Compound  Case  Theory  Remark  Stable charge state at EF = VBM of β-Ga2O3 [e]  Lowest-formation-energy charge state, EF at CBM of β-Ga2O3 [e]
oxygen vacancy with added NH near the interface of amorphous SiO2 on β-Ga2O3(-201)  site 1.0 Å deep in the β-Ga2O3 layer from interface 1  TASK  one site in one model; shallow levels aren't counted; the passivant doesn't stay bonded at the defect  1  0.00
a Ga vacancy near the interface of amorphous Al2O3 on β-Ga2O3(-201)  2.3 Å into the β-Ga2O3 from interface 1  HISS  one site in one model; shallow levels aren't counted; includes a wider rearrangement of the stack  2  -3